DFT results

When the point defect Si_In (site 3 of 3) in In₅P₃Bi₂ [I-4m2] (10% Si doping) is calculated with r2SCAN, the unit-cell parameter a is 4.402 Å, the cell parameter along the c axis is 30.60 Å, the average distance from the dopant site to its 4 nearest neighbors is 2.494 Å and the ΔV/V (per-atom volumes) is -2.400 %.

When the point defect Ti_Ga (site 1 of 2) in Ga₂InP₃ [P3m1] (1-in-8 replacement) is calculated with r2SCAN, the unit-cell parameter a is 3.978 Å, the cell parameter along the c axis is 9.741 Å, the average distance from the dopant site to its 4 nearest neighbors is 2.438 Å and the ΔV/V (per-atom volumes) is 1.226 %.